Computed values

elpasolite Cs₂KEuF₆ was studied in PBEsol, where its Eg (PBEsol, f bands excluded, Hubbard-I valence) equals 6.4 eV.